Simulation summary

## near-interface Si dangling bond with two O and one Si back-bonds at SiO2 on Si(111), 1.4 Å into the amorphous SiO2 from interface 1, total charge 0, reaction: Si• + H2 → Si-H + H
r2SCAN + transition-state theory with a kT/h prefactor results
remark: one path at one site in one model; the released atom ends up bonded, not free; an end point may not be fully relaxed; more than one step, with one saddle converged; the same calculation in HSE06 missed its lab check
log₁₀ of the forward reaction rate (s⁻¹) including zero-point energy at 125 °C: 7.4
log₁₀ of the forward reaction rate (s⁻¹) including zero-point energy at 400 °C: 9.9

## dangling bond of O3≡Si• type near the SiO2/Si0.75Ge0.25(001) interface (Si0.75Ge0.25 strained to Si), 3.6 Å into the amorphous SiO2 from interface 2, total charge 0, reaction: Si-F + H2O → Si-OH + HF
r2SCAN+rVV10 + transition-state theory with a kT/h prefactor results
remark: one path at one site in one model; not checked against measurements
log₁₀ of the forward reaction rate (s⁻¹) including zero-point energy at 125 °C: -1.2
log₁₀ of the forward reaction rate (s⁻¹) including zero-point energy at 400 °C: 4.8

## a Si dangling bond (backed by two Si and one O) near the interface of HfO2/SiO2 on Si(001), 0.6 Å into the Si from interface 1, the upper (001) face of Si against SiO2, total charge 0, reaction: Si• + HCl → Si-Cl + H
LC-ωPBE + transition-state theory with a kT/h prefactor results
remark: one path at one site in one model; the released atom ends up bonded, not free; not checked against measurements
log₁₀ of the forward reaction rate (s⁻¹) including zero-point energy at 125 °C: 6.4
log₁₀ of the forward reaction rate (s⁻¹) including zero-point energy at 400 °C: 9.3

## non-defective Si–O linkage near the a-SiO2/a-InGaZnO4 heterointerface (model 2), 2.1 Å into the amorphous SiO2 from interface 1, total charge 0, reaction: Si-O + NH3 → Si-NH2 + H-O
HSE06 + transition-state theory with a kT/h prefactor results
remark: one path at one site in one model; may include a change elsewhere in the stack; not checked against measurements
log₁₀ of the forward reaction rate (s⁻¹) including zero-point energy at 125 °C: -9.7
log₁₀ of the forward reaction rate (s⁻¹) including zero-point energy at 400 °C: -0.3
decadic logarithm of the ZPVE-corrected rate constant of the reverse reaction in s⁻¹ at 125 °C: -2.3
decadic logarithm of the ZPVE-corrected rate constant of the reverse reaction in s⁻¹ at 400 °C: 4.2

## Si dangling bond with two C back-bonds and one N back-bond near the nitridated SiO2/4H-SiC(11-20) interface, 0.6 Å into the 4H-SiC from interface 1, total charge 0, reaction: Si• + HF → Si-F + H
HISS + transition-state theory with a kT/h prefactor results
remark: one path at one site in one model; not checked against measurements
log₁₀ of the forward reaction rate (s⁻¹) including zero-point energy at 125 °C: 3.4
log₁₀ of the forward reaction rate (s⁻¹) including zero-point energy at 400 °C: 7.5